Within r2SCAN-D4/SMD//B3LYP-D4, the cleavage of the Si–N bond of the silicon nitride cluster model Si(OH)3-NHSiH3 by NH3 in aqueous solution (3 further explicit waters, etchant at 1 mol/L, an alternative to the lowest path found, associative path) (remark: this method missed its lab check; ωB97M-V's Si-N barriers are far below those from measured etch rates) is found to have an activation free energy at 25 °C (largest rise from the reactants or any earlier minimum) of 77.1 kJ/mol.
Within PBEsol, wurtzite GaN with Sc on 16.7% of the cation sites, with the dopants filling whole columns along c (stress-free, Ga40Sc8N48 cell) (remark: not checked against measurements) is found to have a piezoelectrically stiffened longitudinal sound velocity along the c axis of 7.51 km s⁻¹.
Within r2SCAN+rVV10, one NO molecule in vitreous Si4O5N2 (at one cell's bottleneck, in a ring of 7 Si, 4 N and 3 O atoms, centred 1.99 Å from the nearest atom of the undisturbed glass, closest contact N to N 2.38 Å) (remark: a learned potential made the glass; the search can miss sites where the gas takes an electron or reacts) is found to have a length of the jump through the saddle point of 2.6 Å, a Δr_max of the glass atoms (initial to final state of the jump) of 0.6 Å, an activation energy for that single hop out of the shallower well (coarser computational settings) of 0.11 eV and a saddle-point energy of that single hop relative to its lower-energy endpoint (lower-precision settings) of 0.93 eV.
Interstitial molybdenum (Mo_i) in m-HfO2 (charge -1, spin 1/2, about C1 symmetry, nucleus: O with 3 Hf at 2.12 to 2.14 Å and 1 Mo at 2.14 Å, 2.14 Å from the atom with the most spin) was studied in PBEsol on HSE06 geometries, where its isotropic hyperfine interaction with the oxygen-17 nucleus equals -4.05 MHz, its ¹⁷O anisotropic HFCC A_aniso (A∥ = A_iso + 2A_aniso) equals -6.33 MHz, its ¹⁷O quadrupolar coupling constant CQ equals -1.99 MHz and its Voronoi spin population of the atom equals 0.050 electrons.
Within ωB97X-D3(BJ), gaseous Sc(SH)3⁻ (doublet, anion of: tris(sulfanyl)scandium) is found to have a Hirshfeld atomic charge of Sc of 0.15 e, a Hirshfeld charge on each SH ligand of -0.39 e, a Hirshfeld spin population on the Sc atom of 0.92, a lowest Hirshfeld spin population on one sulfanyl ligand of 0.02 and a highest Hirshfeld spin population on one sulfanyl ligand of 0.04.
aqueous hydrolysis of the silicon–nitrogen bond by H2O in silicon nitride modeled as the SiF3-NHSiH3 cluster (3 further explicit waters, in pure water, associative path) was studied in PBE0-D3(BJ)/SMD//B3LYP-D4 (remark: this method missed its lab check), where its ΔG(separated reactants → product complex) at 25 °C equals -45.2 kJ/mol.
gaseous AsHBr (name: bromohydridoarsenic) was studied in PBE0-D3(BJ)//ωB97X-D3(BJ) (remark: not checked against measurements), where its vertical IP equals 8.89 eV, its adiabatic ionisation energy equals 8.81 eV, its EA_v equals 1.40 eV, its AEA equals 1.52 eV and its vertical detachment energy of the anion equals 1.60 eV.
Within ωB97X-D3(BJ), the reactant complex of the gas-phase reaction Al(CH3CH(CH3)O)(CH3)2 + SiH(NH2)3 → AlH(CH3)2 + Si(NH2)3(OCH(CH3)2) (singlet; second reactant: a molecular model of a hydride on nitride; surface modeled: silicon nitride) is found to have a ΔS with respect to the free reactants at 298 K and 1 bar of -201.4 J/(mol K), an Al···N separation in the additional bonding contact between the reactants of 2.03 Å, a MBO of the extra Al–N bond between the two reactants of 0.55 and a net Hirshfeld charge on the first reactant moiety of -0.26 e.
Within LDA, KTaO3 (perovskite) ((001) film at +2% biaxial strain, space group Amm2, pseudocubic axes a ≤ b, single domain at 0 K and fixed strain) (remark: the same calculation in r2SCAN+rVV10 missed its lab check; the cell is polar, so this may be a frozen ferroelectric's response; the soft mode is very sensitive to the pseudopotentials) is found to have a large-signal out-of-plane permittivity over ±1 MV/cm of 46.2, a P(1 MV/cm) − P(0) along the film normal of 4.00 μC/cm² and a volumetric energy storage density (ESD) at 1 MV/cm applied across the film thickness of 2.00 J/cm³.
Within transition-state theory on optB88-vdW//r2SCAN+rVV10, the reaction RuCpEt(CO)2 → Ru(C5H5)Et(CO)* + CO (RuCpEt(CO)2 = dicarbonyl(cyclopentadienyl)(ethyl)ruthenium) at a full inhibitor layer of (dimethylamino)trimethylsilane (bound by SiMe3(NMe2) + H* → SiC3H9* + C2H7N; 2.8 per nm²), less one molecule per cell, on amorphous SiO2 with 4.1 OH per nm² (1.45 nm² cell, gas at 10 Pa) (remark: not checked against measurements; one patch of a glass that a learned potential made; the slab has a lower form; with estimated vibrations) is found to have a common logarithm of the net per-site reaction rate in s⁻¹ at 150 °C, competition from other reactions ignored of -17.6, a common logarithm of the net per-site reaction rate in s⁻¹ at 250 °C, competition from other reactions ignored of -14.4 and a common logarithm of the net per-site reaction rate in s⁻¹ at 350 °C, competition from other reactions ignored of -12.2.
adsorbed CF3CO on Rh(111) was studied in optB88-vdW//rev-vdW-DF2 (remark: the same calculation in rev-vdW-DF2 missed its lab check), where its formation energy with H2O(g), CH4(g), HF(g) and H2(g) as reference species equals 3.49 eV.
Within ωB97M(2)//PBE0-D3(BJ), the gas-phase reaction Ni(thd)2 → Ni(thd) + thd (thd: 2,2,6,6-tetramethyl-3,5-heptanedionato) (remark: not checked against measurements; a ground state's spin is unsure) is found to have a ΔH_diss(298 K) of the bond of 396.9 kJ/mol.
gaseous CoI(CO)3 (name: tricarbonyliodocobalt) was studied in ωB97X-D3(BJ) (remark: a ground state's spin is unsure), where its zero-point energy EZP equals 0.647 eV, its lowest harmonic vibrational frequency equals 38 cm⁻¹ and its highest ν_harm equals 2240 cm⁻¹.
Within transition-state theory on optB88-vdW//r2SCAN+rVV10, bis(ethylcyclopentadienyl)ruthenium adsorbed on a full inhibitor layer of HCOOH (bound by HCOOH → CHO2* + ½ H2; 6.7 per nm²), less one molecule per cell, on clean (111) surface of copper (1.48 nm² cell, gas at 10 Pa) (remark: not checked against measurements; with estimated vibrations) is found to have a log10 of the fractional coverage of physisorbed or chemisorbed intact molecules in equilibrium with the gas at 250 °C, not counting reactions of -4.1.
AlN (space group P63mc) (wurtzite structure, in shear on (10-10) along [0001], other stresses relaxed) was studied in r²SCAN, where its separation of the aluminum–nitrogen neighbours most extended by the load when sheared to 17.5% strain equals 1.959 Å, its separation of the aluminum–nitrogen neighbours most extended by the load when sheared to 21% strain equals 1.982 Å and its separation of the aluminum–nitrogen neighbours most extended by the load when sheared to 24.5% strain equals 2.007 Å.
charge-compensated In-doped tetragonal HfO2 (P42/nmc) with In on 6.25% of cation sites and vacancies on 1.56% of O sites (stress-free, one quasi-random Hf30In2O63 cell) was studied in r2SCAN+rVV10 (remark: the tetragonal cell is distorted, and is tetragonal only on average), where its average Born effective charge of In equals 3.53 e, its average Born effective charge of Hf equals 5.20 e and its average Born effective charge of O equals -2.59 e.